DFT results

(1 0 0)-oriented UBN surface (space group Cmcm, #63), 3.5-Å-thick slab by DFT-r2SCAN → E_surf 2.5 J/m^2